## Ti2W2S3Se5 (#6)
PBE+D3(BJ) results
Ti-site bond length averaged over the 6 nearest neighbours: 2.510 Å

## TiGeO4 (P21/c)
PBE results
Ti-site bond length averaged over the 6 nearest neighbours: 1.973 Å

## Ti3Hf2SiCN3 (#44)
PBEsol results
remark: doubtful: the cells may differ in a second way, such as a distortion that only some of them made, so their differences needn't come from the stated change
Ti-site bond length averaged over the 6 nearest neighbours: 2.324 Å

## TiAgS2 (#12)
PBEsol results
Ti-site bond length averaged over the 6 nearest neighbours: 2.407 Å

## ZrTi2SnS8 (P2)
rev-vdW-DF2 results
Ti-site bond length averaged over the 6 nearest neighbours: 2.447 Å

## Sn2TiSiO8 (#12)
PBE results
Ti-site bond length averaged over the 6 nearest neighbours: 1.994 Å

## TiLi2O3 (#15)
PBE results
Ti-site bond length averaged over the 6 nearest neighbours: 1.983 Å

## TiCl4 (#13)
r²SCAN+D3(BJ) results
Ti-site bond length averaged over the 6 nearest neighbours: 2.366 Å